DFT results

With r²SCAN, we obtain for the (10-12) surface of Ca2Al3Si (space group P6/mmm) a specific surface energy of 1.0 J m-2.
Calculations on a (010) slab of Pd2Au3 (space group Cmcm) with r²SCAN yield a specific surface energy of 1.2 J m-2.
With r²SCAN, we obtain for a (101) slab of Ca2Ga7Ge (space group P-4m2) a specific surface energy of 0.7 J m-2.
With r2SCAN+rVV10, we obtain for the (110) surface of POClF2 (space group Pnma) a specific surface energy of 0.1 J m-2.
With r²SCAN, we obtain for a (101) slab of stannite CuZn2InS4 (space group I-42m) a specific surface energy of 0.6 J m-2.
Calculations on a (021) slab of Mn3Ir5 (space group Cmmm) with r²SCAN yield a specific surface energy of 2.6 J m-2.
Calculations on a (221) slab of TiBe (space group Pm-3m) with GGA-PBEsol yield a specific surface energy of 2.8 J m-2.
Calculations on a (201) slab of aragonite-type SrCO3 with r²SCAN yield a specific surface energy of 0.6 J m-2.
With r2SCAN+rVV10, we obtain for a (102) slab of AgCuZnGeTe4 (space group I-4) a specific surface energy of 0.5 J m-2.
With r²SCAN, we obtain for a (111) slab of LiWRu2 (space group Fm-3m) a specific surface energy of 2.5 J m-2.
Calculations on the (11-2) surface of BaSiP2 (space group C2/c) with r²SCAN yield a specific surface energy of 0.7 J m-2.
Calculations on the (110) surface of Sc4Ru7Ge6 (space group Im-3m) with DFT-LDA yield a specific surface energy of 2.0 J m-2.